{"compound": "monoclinic NbOBrI2", "space_group": "C2, no. 5", "system": "neutral Br vacancy (VBr), supercell size: 30 atoms", "method": "r2SCAN+D3(BJ)-ATM", "total magnetic moment per cell [μ_B]": 1}